Simulation summary

BaPbSr2Sn4O12 (I4/mmm); mBJ; calculated energy gap: 2.7 eV
ZrSnS4 (P2/m); HSE06 hybrid DFT; calculated energy gap: 0.5 eV